Computed values

We ran r2SCAN-L on GePt3Si [No. 63] (remark: doubtful: it includes the strain energy of another functional's geometry) and found that its energy of mixing from Pt3Ge2 and Pt3Si2 in the Cmcm structure is -16.50 meV/atom.